Within DFT-r2SCAN, a (110) slab of 3C-silicon carbide (7.7 Å film, hydrogen-capped) is found to have an IP of 5.33 eV.

A (100) slab of Ga5As4Sb (space group Imm2) (6.1 Å film) was studied in DFT-PBE, where its IP equals 4.76 eV.

Within HSE06@PBE, a (110) slab of Li2ClBr (space group P4/mmm) (10.7 Å film) is found to have an IP of 7.80 eV.

A (010) slab of MgCd2C3N6 (space group C2/m) (5.2 Å film) was studied in DFT-r2SCAN, where its IP equals 5.14 eV.

The neutral point defect V_{Pt} (next to 6 S) in a sheet of Pt4SeS7 (36-atom cell) was studied in BLYP (remark: doubtful), where its IP equals 5.86 eV.

The (11-20) surface of GaBP2 (space group P3m1) (7.1 Å film) was studied in DFT-PBE, where its IP equals 5.18 eV.

Within DFT-r2SCAN, a (100)-oriented slab of gallium oxide (about 12 Å thick) is found to have an IP of 7.34 eV.

Within DFT-PBEsol, a (110) slab of orthorhombic tridymite (silica) (space group C2221) (4.4 Å film) is found to have an IP of 8.36 eV. In the lab, SiO2 (amorphous) shows an ionisation energy of 9.4 eV.

Within PBE+D3(BJ), a (101) slab of sodium gallium selenide (NaGaSe2) (space group I4/mcm) (4.9 Å film) is found to have an IP of 4.51 eV.

A sheet of Al6Te2SSe3 was studied in HSEsol (remark: doubtful), where its IP equals 6.16 eV.

The (100) surface of Sr2ZrTiO6 (space group I4/m) (5.6 Å film) was studied in DFT-PBEsol, where its IP equals 5.44 eV.

Within DFT-PBE, the (11-20) surface of MgGeN2 (space group P3m1) (4.9 Å film) is found to have an IP of 5.21 eV.

Within r2SCAN+D3(BJ), a 2D slab of zirconium titanium selenide (Zr3TiSe8) (space group Pmm2) (1 layer) (remark: doubtful) is found to have an IP of 6.10 eV.

Within DFT-HSE06, a (11-20) slab of In2AsSb (space group P3m1) (8.9 Å film) is found to have an IP of 5.26 eV.

A (110) slab of fluorite-type barium chloride (15.5 Å film) was studied in DFT-PBEsol, where its IP equals 6.18 eV.

A (11-20) slab of aluminum hydride (space group R-3c) (11.2 Å film) was studied in PBE+D3, where its IP equals 6.59 eV.

Within HSE06@PBE, the (001) surface of GeSiO4 (space group C2) (19.0 Å film) is found to have an IP of 9.49 eV.

A 2D slab of Ga4TeSeS2 was studied in DFT-PBEsol, where its IP equals 5.78 eV.

Within DFT-r2SCAN, a (001) slab of zabuyelite (lithium carbonate) (11.2 Å film) is found to have an IP of 6.47 eV.

Within DFT-PBE, a (001) slab of manganese vanadium oxide (MnVO4) (space group P21/c) (4.9 Å film) is found to have an IP of 6.43 eV.

Within DFT-r2SCAN, the (11-20) surface of Si3Ge2Sn (space group P3m1) (4.0 Å film, hydrogen-capped) is found to have an IP of 5.15 eV.

Within DFT-PBE, a (11-20) slab of cadmium indium aluminum oxide (CdInAlO4) (space group R3m) (8.4 Å film) is found to have an IP of 5.83 eV.

Within HSE06@PBE, a (010) slab of Ga3AlPAs3 (space group Cm) (6.0 Å film) is found to have an IP of 5.61 eV.

A (010) slab of Sn3SeTe2 (space group C2/m) (13.1 Å film) was studied in DFT-PBEsol, where its IP equals 4.42 eV.